When NaLi3I4 in Pca2_1, #29 is calculated with r2SCAN+rVV10 (remark: without LO-TO splitting), the highest phonon wavenumber at q = 0 (without LO–TO splitting) is 326 1/cm.
When Hg2As3Br in C2/c, #15 is calculated with r2SCAN+rVV10, the m_e* is 0.37 mₑ.